Compound  Space group  Functional  Remark  Calculated band gap [eV]
ordered Ge0.75Sn0.25  #164  B3LYP  doubtful: the step to a band edge, which was taken from another method's bands, may not hold here  0.35